BaPdN [No. 131] | r2SCAN | ΔHf: -0.54 eV/atom
Ba₂Au₄InGe₃ [No. 115] | r2SCAN | imaginary dielectric function ε2 (interband only) at 3 eV: 11 | imaginary dielectric function ε2 (interband only) at 5 eV: 6.7
Cu₃Au₁₂In [No. 123] | r2SCAN | real part of the dielectric function at 633 nm: -11 | Im(ε) at 633 nm: 4.5
MgAuGa [P-62m] | r2SCAN | spectral reflectance R(λ) at 450 nm: 63 % | spectral reflectance R(λ) at 550 nm: 63 % | spectral reflectance R(λ) at 633 nm: 66 % | spectral reflectance R(λ) at 650 nm: 68 %
Y6GaSe4 [Cmcm] | r2SCAN+rVV10 | 4p-projected electron count per Se site in the occupied bands: 4.6 | DOS-weighted average of E − EF over occupied Se 4p states: -4.99 eV
NaCuCoO₄ [No. 10] | r2SCAN+U | σ_abs/V for a small spherical nanoparticle in water at λ = 400–700 nm: 20 μm²/μm³ | σ_abs/V for a small spherical nanoparticle in water at λ = 700–1350 nm: 6.0 μm²/μm³
Cs3CrF7 [Pbam] | r2SCAN+U | shear modulus G: 9.3 GPa | tensile modulus: 24.8 GPa | Poisson's ratio (μ): 0.34 | theoretical density: 4.44 g cm⁻³ | bulk modulus B: 25.9 GPa | elastic anisotropy index Aᵁ: 1.9
Fr₃PaSe₄ [No. 65] | HSE06 | calculated minimum direct band gap: 2.22 eV | calculated Eg (with SOC): 1.93 eV | calculated Eg^dir (with SOC): 1.97 eV
CsMgZnF₆ [No. 74] | r2SCAN | cell volume per atom: 15.1 Å^3/atom
Rb₂LiInBr₆ [No. 225] | r2SCAN | r2SCAN band gap before spin-orbit correction: 2.26 eV
NiGaGe [No. 166] | r2SCAN | ΔHf: -0.26 eV/atom
Co₁₂Zn₂P₇ [No. 174] | r2SCAN | product of resistivity and electron mean free path along the least favourable axis: 52.3 ×10⁻¹⁶ Ω m² | transport spin polarization: 51 %
Sc₆Ir₇Ga₁₆ [No. 225] | r2SCAN | ΔHf: -0.70 eV/atom
CuBe₂GaS₄ [No. 121] | r2SCAN | energy above the convex hull: 27 meV per atom | cohesive energy Ec: 4.21 eV/atom | theoretical density: 3.53 g cm⁻³
HfCrRuAl [No. 216] | r2SCAN | B0: 169 GPa
C₈H₁₂CuN₆O₆S₂ [No. 14] | r2SCAN+rVV10 | calculated minimum direct band gap: 2.13 eV
Sc2Ir2Zn [C2/c] | r2SCAN | total DOS at the Fermi energy calculated with SOC: 0.30 per eV per atom | atomisation energy per atom including spin-orbit effects: 5.26 eV/atom
AgSn2Sb2 [C2/m] | r2SCAN+rVV10 | unscreened free-carrier plasma energy ħω_p: 4.84 eV | smallest principal value of unscreened ħω_p: 4.34 eV | energy of the lowest plasmon mode: 13.81 eV | total solar absorptance of an opaque surface: 38 % | fraction of daylight transmitted by a 10-nm-thick film: 10 % | bandwidth of hyperbolic dispersion: 0.00 eV
LaIr2P2 [P4/nmm] | r2SCAN | N(EF): 0.37 per eV per atom
Ba2CaIn2Bi4 [C2/m] | r2SCAN+rVV10 | cell volume per atom: 34.7 Å^3/atom
Y2ScIn [P4/mmm] | r2SCAN | dip position in the reflection spectrum: 420 nm | R_min at the reflectivity dip: 33 %
Sc₆Ge₂SbS₃ [No. 12] | r2SCAN | Sc 3d partial density of states at the Fermi level per eV per Sc atom: 0.34 | Ge 4s partial density of states at the Fermi level per eV per Ge atom: 0.001 | Ge 4p partial density of states at the Fermi level per eV per Ge atom: 0.12 | Sb 5s partial density of states at the Fermi level per eV per Sb atom: 0.001 | Sb 5p partial density of states at the Fermi level per eV per Sb atom: 0.12 | S 3p partial density of states at the Fermi level per eV per S atom: 0.041
Ni₆Cu₅In [No. 10] | r2SCAN | ⟨q_Bader⟩(Ni): -0.09 e | ⟨q_Bader⟩(Cu): 0.01 e | ⟨q_Bader⟩(In): 0.51 e
Ce₃AlVS₇ [No. 173] | r2SCAN shifted to the HSE06 gap | long-wavelength refractive index: 2.44 | high-frequency dielectric constant ε∞: 5.96 | optical constant n at 589 nm: 2.59 | long-wavelength birefringence: 0.001 | refractive-index anisotropy at 589 nm: 0.007 | lowest photon energy with direct absorption coefficient α_dir ≥ 1 μm⁻¹: 2.53 eV